Simulation summary

formula  symmetry  theory  B0 [GPa]
Ni2(PO4)F  C2/c  r2SCAN+U  136
LuSc5Au6Sb8  I-4  r2SCAN+rVV10  95
ErMgHg2  Fm-3m  DFT (LDA)  83
Ca2Co11O22  P-1  r2SCAN+U  58
ordered Ge0.1Si0.9C  Pmm2  DFT (r2SCAN)  224
Be5O2N2  P63/mmc  DFT (r2SCAN)  221
V(OH)F  R3m  r2SCAN+rVV10  66
TiWIr2Pt2Zn2  P-4m2  DFT (r2SCAN)  243
Ca2Cu2OI5  C2/m  r2SCAN+rVV10  20
Nb2MoSe  P4mm  DFT (r2SCAN)  74
Ca2GaON  P4/nmm  DFT (r2SCAN)  97
LuScPtB3C3Bi  R3  DFT (r2SCAN)  120
CuPd3O4  P2/m  r2SCAN+U  168
Co21Ge2B6  Fm-3m  DFT (r2SCAN)  235
ZnBeS2  I-42d  r2SCAN+rVV10  90